Computed values

At the r2SCAN + spin-orbit coupling level, CuTaF6 (space group I4/m) shows a valence spin splitting of 0.00 meV, a valence spin splitting coefficient α of 0.00 eV Å, a conduction split off energy of 0.48 eV, a conduction spin splitting of 0.00 meV and a conduction spin splitting coefficient α of 0.00 eV Å. According to r2SCAN+U, SrZnCrP2O8 (space group P-1) has an electrons per atom (filled shells, O 2p) of 5.1 and a band centre from the valence band top (filled shells, O 2p) of -5.32 eV. According to r2SCAN meta-GGA, InAu2Mg (space group Fm-3m) has a formation energy of -0.41 eV per atom. At the r2SCAN meta-GGA level, ordered Ba0.5Sr2.5Mg2 (space group P4/mmm) shows a nearest neighbours (Sr–Mg) of 3.63 Å and a nearest neighbours (Ba–Ba) of 4.22 Å. According to r2SCAN+rVV10, Mo2Sb2O11 (space group R-3m) has an electron mass (in the ab plane) of 0.70 m_e. At the r2SCAN+rVV10 level, TiRbCsS3 (space group C2/m) shows a distance to the next valence band of 0.00 eV. At the r2SCAN meta-GGA level, BeSr2O3 (space group Cmce) shows a mean Bader basin volume (Sr) of 16.2 Å³, a mean Bader basin volume (Be) of 1.4 Å³ and a mean Bader basin volume (O) of 15.2 Å³. At the r2SCAN meta-GGA level, double perovskite ReCaSr2O6 shows a calculated whole band gap of the insulating spin of 2.80 eV. According to r2SCAN+rVV10, MnCeRbS3 (space group Cmcm) has an electron mass (along c) of 1.8 m_e, an electron mass (along a) of 25 m_e and an electron mass (along b) of 46 m_e. At the r2SCAN+rVV10 level, Ag12SnTe7 (space group R-3) shows a volume of 24.2 Å³ per atom. At the r2SCAN+rVV10 level, Ag2NaCl5 (space group Cmcm) shows an electron mass (along c) of 0.48 m_e and an electron mass (along b) of 4.1 m_e. At the r2SCAN meta-GGA level, RbClF2 (space group P63/mmc) shows a hole mass (in the ab plane) of 10 m_e and a hole mass (along c) of 4.8 m_e. At the r2SCAN shifted to the HSE06 gap level, RuSrLiF6 (space group P312) shows a refractive index at long wavelengths of 1.52, an electronic permittivity of 2.30, a refractive index at 589 nm of 1.53, a birefringence at long wavelengths of 0.013, a birefringence at 589 nm of 0.013 and a Abbe number of 60. According to r2SCAN meta-GGA, Sr3Ba4 (space group I4/mmm) has a nearest neighbours (Ba–Sr) of 4.32 Å. At the r2SCAN meta-GGA level, RhU2Si3 (space group P6/mmm) shows a volume of 19.4 Å³ per atom. At the r2SCAN meta-GGA level, Ir-193 Moessbauer spectrometry of Ir4CaGe2 (space group P42/mnm) shows an isomer shift against Ir metal (Ir) of -0.40 mm/s.